Simulation summary

Crystal, Space group, Case, experiment, Functional, Remark, Formation enthalpy [eV per atom]
NbNi2Al, P4/mmm, -, -, GGA-PBEsol, -, -0.5
CaCdO2, P4/nmm, -, -, r2SCAN meta-GGA, -, -2.2
LaLuAl2O6, P-3m1, -, -, GGA-PBEsol, -, -3.2
Sc2CuGaO5, P3m1, -, -, RPA@r2SCAN, -, -2.5
Ru2NiAl, P4/mmm, -, -, rSCAN, doubtful: it includes the strain energy of another functional's geometry, -0.2
Cu3InSnBi, R3, -, -, OFR2, doubtful: it includes the strain energy of another functional's geometry, 0.2
ZrPd2O6, P-31m, -, -, MS2, -, -1.6
HgAl2O4, P-42m, -, -, GGA-PBEsol, -, -2.2
Ti3MoRu2, P-3m1, -, -, r2SCAN meta-GGA, doubtful: it includes the strain energy of another functional's geometry, -0.6
TiMoCo8Al2, P3m1, -, -, r2SCAN meta-GGA, doubtful, -0.1
Mg2LaBiO6, R3, R3 order with 62% unlike pairs, -, GGA-PBEsol, -, -2.3
W2Ti2S5Se3, P3m1, -, -, rev-vdW-DF2, -, -0.9
Li2CdGeSe2Te2, Fmm2, -, -, GGA-PBEsol, -, -0.6
SiC2N4, Pn-3m, -, -, MACE-MPA-0 (machine-learned potential), -, -0.3
BaNb2O6, Pmma, -, -, GAM, -, -2.4
IrPd3Ni, Cm, -, -, MACE-MPA-0 (machine-learned potential), -, 0.1
NbPt7, Fm-3m, -, -, GGA-PBEsol, -, -0.3
Cu2GeS3, Cm, -, "Cu2GeS3 (Cc): formation enthalpy = -213.7 kJ/mol (298 K, EMF)", MACE-MPA-0 (machine-learned potential), -, -0.3
TiVMo2N2, Amm2, -, -, RPA@r2SCAN, -, -0.7
Y4IrTe3, Cmmm, -, -, GGA-PBEsol, -, -1.2
HfZrTi2Mn2Ru2, P-4m2, -, -, r2SCAN meta-GGA, doubtful, -0.4
BaPd2O4, P2_1/m, -, -, r2SCAN meta-GGA, doubtful: two programs disagree under PBEsol, -1.2
Hf4CrAlN2, P-6m2, -, -, HSE06 hybrid DFT, doubtful: it includes the strain energy of another functional's geometry, -0.8
Ba2YBiO2Te3, Cm, -, -, r2SCAN meta-GGA, -, -2.1